DFT results

When H2SO4-mediated Ge–O bond scission in the GeO2 model cluster Ge(OH)3-OGe(OH)3 in water (extra explicit H2O: 3, etchant: 1 mol/L, preassociated, mechanism: associative, path: alternative to lowest found) is calculated with r2SCAN-D4/SMD//B3LYP-D4 (remark: this method missed its lab check), the activation free energy at 25 °C (largest rise from the reactants or any earlier minimum) is 28.3 kJ mol⁻¹.
We ran PBE0-D3(BJ)/SMD//B3LYP-D4 on the aqueous cleavage of the Si-Si bond of SiH2(OH)-Si(SiH3)2GeH3 (a cluster model of SiGe) by HF (3 further explicit waters, etchant at 1 mol/L, an alternative to the lowest path found, associative path) (remark: this method missed its lab check) and found that its activation free energy at 25 °C (largest rise from the reactants or any earlier minimum) is 67.6 kJ mol⁻¹.
When the cleavage of the Si–N bond of the silicon nitride cluster model Si(NH2)2F-NHSiH3 by HF in aqueous solution (explicit solvation by 2 further H2O, 1 mol dm⁻³ etchant, by an associative mechanism) is calculated with r2SCAN-D4/SMD//B3LYP-D4 (remark: this method missed its lab check; probably overstates the barrier, as another protonated group would leave first; ωB97M-V's Si-N barriers are far below those from measured etch rates), the activation free energy at 25 °C (largest rise from the reactants or any earlier minimum) is 48.5 kJ mol⁻¹ and the log10 of the pseudo-first-order Eyring rate constant per bond in s⁻¹ at 25 °C and 1 mol/L etchant is 4.3.
When the wet-etch step in which aqueous OH⁻ breaks the Y-O bond of the Y2O3 cluster model Y(OH)F(H2O)-OY(OH)2(H2O) (with 3 extra water molecules treated explicitly, 1 mol L⁻¹ etchant, via hydrolysis) is calculated with r2SCAN-D4/SMD//B3LYP-D4 (remark: this method missed its lab check; the metal has fewer neighbors than in many solids, so may react far more easily than its film; the metal may hold too few waters; ωB97M-V's barriers on metals are below measured ones; forms with a further bridge, which can be much lower, were left out), the activation free energy at 25 °C (largest rise from the reactants or any earlier minimum) is 34.3 kJ mol⁻¹ and the log10 of the pseudo-first-order Eyring rate constant per bond in s⁻¹ at 25 °C and 1 mol/L etchant is 6.8.
We ran DLPNO-CCSD(T)/CBS//B3LYP-D4 plus ωB97M-V/SMD solvation on the aqueous cleavage of the Si-Si bond of SiH2(OH)-SiH2PH2 (a cluster model of phosphorus-doped silicon) by HF (3 further explicit waters, etchant at 1 mol/L, associative path) (remark: this method missed its lab check) and found that its activation free energy at 25 °C (largest rise from the reactants or any earlier minimum) is 90.8 kJ mol⁻¹ and its log10 of the pseudo-first-order Eyring rate constant per bond in s⁻¹ at 25 °C and 1 mol/L etchant is -3.1.
We ran LC-ωPBE-D3(BJ)/SMD//B3LYP-D4 on Si–O bond cleavage in SiF3-OSiH3 (SiO2 cluster model) by OH⁻ and N(CH3)4⁺ in aqueous solution (reactants plus 3 explicit H2O, preformed etchant complex conc. 1 M, associative mechanism) (remark: this method missed its lab check) and found that its activation free energy at 25 °C (largest rise from the reactants or any earlier minimum) is 68.0 kJ mol⁻¹ and its decadic logarithm of the Eyring–Polanyi rate per bond in s⁻¹ at 25 °C with the pre-formed etchant complex at 1 mol dm⁻³ is 0.9.
We ran ωB97M-V/SMD//B3LYP-D4 on the Si–N bond-breaking reaction of SiF3-N(SiH3)2 (a cluster representing silicon nitride) with HF and H3PO4 in water (extra explicit H2O: 3, etchant: 1 mol/L, preassociated, mechanism: associative, path: alternative to lowest found) (remark: this method missed its lab check; ωB97M-V's Si-N barriers are far below those from measured etch rates) and found that its activation free energy at 25 °C (largest rise from the reactants or any earlier minimum) is 53.6 kJ mol⁻¹.
When Si–N bond cleavage in the silicon oxynitride cluster model Si(OSiH3)(NH2)2-NHSiH3 by H3PO4 in aqueous solution (explicit solvation by 3 further H2O, 1 mol dm⁻³ etchant, by an associative mechanism) is calculated with r2SCAN-D4/SMD//B3LYP-D4 (remark: this method missed its lab check; probably overstates the barrier, as another protonated group would leave first; ωB97M-V's Si-N barriers are far below those from measured etch rates), the activation free energy at 25 °C (largest rise from the reactants or any earlier minimum) is 35.0 kJ mol⁻¹ and the log10 of the pseudo-first-order Eyring rate constant per bond in s⁻¹ at 25 °C and 1 mol/L etchant is 6.7.